Simulation summary

1. Zr4InC3 (P63/mmc): PBEsol crystallographic density D$_x$ 6.98 g/cm³, energy above the lowest-energy combination of other phases 2 meV atom⁻¹, density of states at the Fermi energy 0.24 per eV per atom
2. K2Ba2Mg7Ga4F24 (Fd-3m): r2SCAN crystallographic density D$_x$ 3.98 g/cm³, energy above the lowest-energy combination of other phases 115 meV atom⁻¹, E$_{coh}$ per atom 4.62 eV per atom
3. tetragonal Ag$_3$CuMg$_4$Sb$_4$ (I$\bar{4}$c2): r2SCAN+rVV10 crystallographic density D$_x$ 6.23 g/cm³, energy above the lowest-energy combination of other phases 53 meV atom⁻¹, E$_{coh}$ per atom 2.91 eV per atom
4. cubic VAcO$_3$ (Pm$\bar{3}$m): r2SCAN crystallographic density D$_x$ 8.71 g/cm³, energy above the lowest-energy combination of other phases 7 meV atom⁻¹, E$_{coh}$ per atom 6.63 eV per atom, density of states at the Fermi energy 0.21 per eV per atom
5. monoclinic PON (Cc): r2SCAN crystallographic density D$_x$ 2.69 g/cm³, energy above the lowest-energy combination of other phases -53 meV atom⁻¹, E$_{coh}$ per atom 4.95 eV per atom
6. monoclinic V$_3$Nb$_6$O$_{11}$ (C2/m): r2SCAN+U crystallographic density D$_x$ 6.27 g/cm³, energy above the lowest-energy combination of other phases 20 meV atom⁻¹
7. ZrTc2 (P63/mmc): r2SCAN crystallographic density D$_x$ 9.34 g/cm³, E$_{coh}$ per atom 6.42 eV per atom, density of states at the Fermi energy 0.904 per eV per atom
8. trigonal Ga$_9$Cu$_4$Mn$_2$ (P$\bar{3}$m1): r2SCAN crystallographic density D$_x$ 7.30 g/cm³, energy above the lowest-energy combination of other phases 43 meV atom⁻¹, E$_{coh}$ per atom 3.27 eV per atom, density of states at the Fermi energy 0.26 per eV per atom
9. orthorhombic Bi$_2$GeS$_4$ (Pnma): r2SCAN crystallographic density D$_x$ 5.64 g/cm³, energy above the lowest-energy combination of other phases 60 meV atom⁻¹, E$_{coh}$ per atom 3.21 eV per atom
10. ScTcC2 (P63/mmc): r2SCAN crystallographic density D$_x$ 6.50 g/cm³, E$_{coh}$ per atom 6.80 eV per atom, density of states at the Fermi energy 0.083 per eV per atom
11. BaSrMgWN4 (P21/m): r2SCAN crystallographic density D$_x$ 6.26 g/cm³, energy above the lowest-energy combination of other phases 5 meV atom⁻¹, E$_{coh}$ per atom 5.23 eV per atom
12. orthorhombic Ta$_2$Sn$_2$Pb$_4$O$_{13}$ (C222$_1$): r2SCAN crystallographic density D$_x$ 9.02 g/cm³, energy above the lowest-energy combination of other phases -21 meV atom⁻¹, E$_{coh}$ per atom 5.49 eV per atom
13. CaCuSF (P4/nmm): r2SCAN crystallographic density D$_x$ 4.29 g/cm³, energy above the lowest-energy combination of other phases 3 meV atom⁻¹, E$_{coh}$ per atom 4.73 eV per atom
14. tetragonal La$_4$CaN$_4$ (I4/m): r2SCAN crystallographic density D$_x$ 5.91 g/cm³, energy above the lowest-energy combination of other phases 33 meV atom⁻¹, E$_{coh}$ per atom 5.43 eV per atom, density of states at the Fermi energy 0.26 per eV per atom
15. monoclinic AlBO$_3$ (Cc): r2SCAN crystallographic density D$_x$ 2.84 g/cm³, energy above the lowest-energy combination of other phases 118 meV atom⁻¹, E$_{coh}$ per atom 6.48 eV per atom
16. orthorhombic GeSe (Cmc2$_1$): r2SCAN+D4 crystallographic density D$_x$ 5.20 g/cm³, energy above the lowest-energy combination of other phases 25 meV atom⁻¹ [observed: GeSe (orthorhombic, Pnma): density = 5.6 g/cm³ (298 K)]
17. rhombohedral V$_3$Ti$_2$C$_5$ (R$\bar{3}$m): r2SCAN crystallographic density D$_x$ 5.47 g/cm³, energy above the lowest-energy combination of other phases 44 meV atom⁻¹, E$_{coh}$ per atom 6.86 eV per atom, density of states at the Fermi energy 0.42 per eV per atom
18. tetragonal ScAsSe (P4/nmm): r2SCAN crystallographic density D$_x$ 5.61 g/cm³, energy above the lowest-energy combination of other phases 63 meV atom⁻¹, density of states at the Fermi energy 0.14 per eV per atom
19. tetragonal PaTh$_3$C$_4$ (I4/mmm): PBEsol crystallographic density D$_x$ 11.30 g/cm³, energy above the lowest-energy combination of other phases 33 meV atom⁻¹, density of states at the Fermi energy 0.62 per eV per atom
20. Cr2B5 (P-3m1): r2SCAN crystallographic density D$_x$ 4.97 g/cm³, energy above the lowest-energy combination of other phases 40 meV atom⁻¹, E$_{coh}$ per atom 5.70 eV per atom, density of states at the Fermi energy 0.29 per eV per atom
21. monoclinic ordered BeTe$_{0.8}$S$_{0.2}$ (P2$_1$): r2SCAN+rVV10 crystallographic density D$_x$ 4.74 g/cm³, energy above the lowest-energy combination of other phases 42 meV atom⁻¹, E$_{coh}$ per atom 3.83 eV per atom
22. trigonal Nb$_2$Ti (P$\bar{3}$m1): r2SCAN crystallographic density D$_x$ 7.31 g/cm³, energy above the lowest-energy combination of other phases 16 meV atom⁻¹, E$_{coh}$ per atom 5.84 eV per atom, density of states at the Fermi energy 1.38 per eV per atom
23. orthorhombic Au$_2$PtSc$_3$Si$_2$Sb (Imm2): r2SCAN crystallographic density D$_x$ 8.26 g/cm³, energy above the lowest-energy combination of other phases 48 meV atom⁻¹, E$_{coh}$ per atom 4.98 eV per atom
24. orthorhombic SnInNb$_5$Ta (Pmm2): r2SCAN crystallographic density D$_x$ 9.77 g/cm³, energy above the lowest-energy combination of other phases 46 meV atom⁻¹, E$_{coh}$ per atom 5.84 eV per atom, density of states at the Fermi energy 1.29 per eV per atom
25. BaHgGeTe4 (Ama2): r2SCAN crystallographic density D$_x$ 5.80 g/cm³, energy above the lowest-energy combination of other phases 7 meV atom⁻¹, E$_{coh}$ per atom 2.92 eV per atom
26. orthorhombic BeCuSi$_3$ (Pmm2), no spin: r2SCAN crystallographic density D$_x$ 3.28 g/cm³, E$_{coh}$ per atom 4.32 eV per atom, density of states at the Fermi energy 0.096 per eV per atom
27. rhombohedral InSc$_3$S$_6$ (R3): r2SCAN crystallographic density D$_x$ 3.42 g/cm³, energy above the lowest-energy combination of other phases 45 meV atom⁻¹, E$_{coh}$ per atom 5.02 eV per atom
28. Zr4AsN4Br2 (R-3m): r2SCAN+D4 crystallographic density D$_x$ 5.71 g/cm³, density of states at the Fermi energy 0.131 per eV per atom
29. rhombohedral Y$_2$CF (R$\bar{3}$m): r2SCAN crystallographic density D$_x$ 5.36 g/cm³, energy above the lowest-energy combination of other phases 120 meV atom⁻¹, E$_{coh}$ per atom 5.91 eV per atom, density of states at the Fermi energy 0.45 per eV per atom
30. monoclinic Ag$_7$CuMg$_8$Sb$_8$ (C2): r2SCAN+rVV10 crystallographic density D$_x$ 6.32 g/cm³, energy above the lowest-energy combination of other phases 25 meV atom⁻¹, E$_{coh}$ per atom 2.89 eV per atom
31. monoclinic HgMg$_2$BiNa$_7$TeO$_{12}$ (C2): r2SCAN crystallographic density D$_x$ 5.39 g/cm³, energy above the lowest-energy combination of other phases 24 meV atom⁻¹, E$_{coh}$ per atom 3.82 eV per atom
32. orthorhombic BeTi$_3$B$_5$ (Pmma): r2SCAN crystallographic density D$_x$ 4.27 g/cm³, E$_{coh}$ per atom 6.36 eV per atom, density of states at the Fermi energy 0.195 per eV per atom